DFT results

## a-SiO2 with a surface OH coverage of 4.1 per nm², reaction O-H* + Hf(OiPr)4 → O-Hf(OiPr)3* + iPrOH (Hf(OiPr)4 = tetraisopropoxohafnium), 1.45 nm² supercell, gas pressure 10 Pa
transition-state theory on ωB97M-V//r2SCAN+rVV10 results
remark: not checked against measurements; one patch of a glass that a learned potential made; the slab has a lower form
Arrhenius activation energy of desorption of the gaseous product (250 °C): 0.85 eV
log10 of the rate constant of desorption of the gaseous product in s⁻¹ (250 °C): 9.4

## a-HfO2 with a surface OH coverage of 6.7 per nm², reaction O-H* + HfI4 → O-HfI3* + HI at a full inhibitor layer of acetylacetone (enol) (bound by Hacac + OH* → C5H7O2* + H2O; 3.3 per nm²), less one molecule per cell,, 1.19 nm² supercell, gas pressure 10 Pa
transition-state theory on ωB97M-V//r2SCAN+rVV10 results
remark: not checked against measurements; one patch of a glass that a learned potential made; the separated products may be too high; with estimated vibrations
Arrhenius activation energy of desorption of the gaseous product (250 °C): 0.33 eV
log10 of the rate constant of desorption of the gaseous product in s⁻¹ (250 °C): 12.3

## NH2/NH-terminated amorphous Si3N4 (4.3 NH2/nm², 4.3 NH/nm²), reaction Ru(chd)(CO)3 → Ru(chd)(CO)2* + CO (Ru(chd)(CO)3 = tricarbonyl(1,3-cyclohexadiene)ruthenium) at a full inhibitor layer of butanal (bound by butanal → C4H8O*; 0.9 per nm²), 1.16 nm² supercell, gas pressure 10 Pa
transition-state theory on optB88-vdW//r2SCAN+rVV10 results
remark: not checked against measurements; its edge-sharing tetrahedra may be unusually reactive; one patch of a glass that a learned potential made; the slab has a lower form; with estimated vibrations
Arrhenius activation energy of desorption of the gaseous product (250 °C): 0.18 eV
log10 of the rate constant of desorption of the gaseous product in s⁻¹ (250 °C): 12.3